Simulation summary

With HSE06, we obtain for a threefold-coordinated Ga atom with one dangling bond and three As neighbours, near the interface between HfO$_2$ and GaAs(110) (1.0 Å into the GaAs from interface 1, the upper (110) face of GaAs against HfO2, total charge +1, reaction: Ga-H + H in a bond of the channel → bare Ga + H2) (remark: one path at one site in one model; the bonds that change differ from those named; not checked against measurements) an initial state energy (E$_{IS}$) with respect to the isolated neutral DB, gaseous H$_2$ and a hole at the GaAs valence band edge of -0.67 eV, a transition-state energy relative to an isolated neutral dangling bond, gas-phase H$_2$ and a hole at the valence-band maximum of GaAs of -0.11 eV and a FS energy vs. bare neutral DB, H$_2$(g) and a hole at the GaAs VB edge of -0.89 eV.